Simulation summary

DD-PBE0 on HSE06 geometries run on wurtzite AlN (P63mc), B on Al's site next to Y on Al's site, charge +1, spin 1/2, about Cs symmetry, nucleus: Al with 4 N at 1.87 to 1.94 Å, 1.94 Å from the atom with the most spin (remark: the isotropic part lacks core polarization) finished: ²⁷Al isotropic hyperfine coupling constant = -22.7 MHz, ²⁷Al anisotropic hyperfine constant b (A∥ = a + 2b) = 0.90 MHz
PBEsol on HSE06 geometries run on sapphire (alumina), Nb_Al, charge +1, spin 1/2, about C1 symmetry, nucleus: Al with 6 O at 1.82 to 2.01 Å, 2.87 Å from the atom with the most spin (remark: the isotropic part lacks core polarization) finished: ²⁷Al isotropic hyperfine coupling constant = 19.5 MHz, ²⁷Al anisotropic hyperfine constant b (A∥ = a + 2b) = 0.81 MHz